Calculated properties

InAlGa2O6 [R3, No. 146] / DFT-PBE (remark: doubtful) / directional harmonic mean hole mass ⟨1/m_h*⟩⁻¹ 1.683 mₑ
Pb2HfTiO6 [I4/m] / DFT-PBEsol (remark: doubtful) / directional harmonic mean hole mass ⟨1/m_h*⟩⁻¹ 0.665 mₑ
GaAl3SbAs3 [Pm] / DFT-r2SCAN / directional harmonic mean hole mass ⟨1/m_h*⟩⁻¹ 0.247 mₑ / VRH shear modulus G 40.53 GPa / Young's modulus (Voigt–Reuss–Hill average) 101.6 GPa / enthalpy of mixing ΔH_mix from the Pm end members GaAl3Sb4 and GaAl3As4 30.14 meV/atom / ν_VRH 0.254 / Vickers hardness predicted by an empirical model 6.121 GPa
Ti2N2O [Cmc2_1, No. 36] / WC (remark: doubtful) / directional harmonic mean hole mass ⟨1/m_h*⟩⁻¹ 1.737 mₑ
Mg2CdZnO4 [P3m1, No. 156] / PBE+D3 / directional harmonic mean hole mass ⟨1/m_h*⟩⁻¹ 1.073 mₑ
Sc3Al2N5 [Immm, No. 71] / DFT (LDA) / directional harmonic mean hole mass ⟨1/m_h*⟩⁻¹ 0.398 mₑ
WSSe [Imm2], sheet, 1 layer / rev-vdW-DF2 / directional harmonic mean hole mass ⟨1/m_h*⟩⁻¹ 0.436 mₑ
Ga2TeSe [P-3m1, No. 164], two-dimensional crystal, thickness of 3 layers / optB86b-vdW / directional harmonic mean hole mass ⟨1/m_h*⟩⁻¹ 1.278 mₑ
Zn2SnSiN4 [Pc, No. 7] / DFT-PBE / directional harmonic mean hole mass ⟨1/m_h*⟩⁻¹ 0.931 mₑ
LuAlGa2O6 [Cm] / DFT-PBE / directional harmonic mean hole mass ⟨1/m_h*⟩⁻¹ 0.858 mₑ
Ga3BP4 [P-43m, No. 215] / DFT-PBEsol / directional harmonic mean hole mass ⟨1/m_h*⟩⁻¹ 0.324 mₑ / VRH shear modulus G 64.47 GPa / Young's modulus (Voigt–Reuss–Hill average) 159.0 GPa / Γ-point frequency of the computational cell's topmost phonon branch 588.6 1/cm / enthalpy of mixing ΔH_mix from the F-43m end members GaP and BP 131.3 meV/atom / ν_VRH 0.233
CdCl2 [R-3m, No. 166], two-dimensional crystal, thickness of 5 layers / PBE+D3(BJ) (remark: doubtful) / directional harmonic mean hole mass ⟨1/m_h*⟩⁻¹ 4.879 mₑ